Calculated properties

Within DFT-r2SCAN, a defect pair of Hf-site Si and Hf-site Nb (Si<sub>Hf</sub>–Nb<sub>Hf</sub>) in monoclinic hafnium(IV) oxide (total magnetization (μB): 1 for q = 0, 2 for q = -1, metastable minimum for q = -1) is found to have a mass-weighted displacement ΔQ between the charge states (0/-1) of 1.50 amu^½ Å and a largest displacement of an atom between the charge states (0/-1) of 0.13 Å.